Calculated properties

Crystal  System  Theory  Remark  Result
the gas-phase reaction In(acac)3 → In(acac)2 + acac  acac: acetylacetonato  ωB97M-V//PBE0-D3(BJ)  not checked against measurements  bond dissociation enthalpy at 298 K 373.8 kJ/mol; Gibbs energy of reaction at 298 K and 1 bar 305 kJ/mol; Gibbs energy of reaction at 500 K and 1 bar 257 kJ/mol; Gibbs energy of reaction at 700 K and 1 bar 210 kJ/mol
gaseous GeH  name: germylidyne radical  binary-encounter-Bethe (BEB) theory on Hartree-Fock orbitals with an ωB97M-V threshold  not checked against measurements  electron-impact ionization rate coefficient (Maxwellian electrons, kT = 2 eV) 6.6e-16 m³/s; electron-impact ionization rate coefficient (Maxwellian electrons, kT = 3 eV) 3.5e-15 m³/s; electron-impact ionization rate coefficient (Maxwellian electrons, kT = 5 eV) 1.5e-14 m³/s; electron-impact ionization rate coefficient (Maxwellian electrons, kT = 10 eV) 5.4e-14 m³/s